TiAlO₃ [R3c, No. 161] was studied in AM05, where its electronic density of states near the Fermi level (within about 0.4 eV) equals 0.503 states/eV per atom, its spin polarisation in the vicinity of the Fermi level equals 88.83 % and its max. atomic spin moment m_s equals 0.877 Bohr magnetons.

BaSrTi₂O₆ [I4mm, No. 107] was studied in DFT-LDA (remark: doubtful: it includes the strain energy of another functional's geometry), where its formation energy equals -3.50 eV/atom.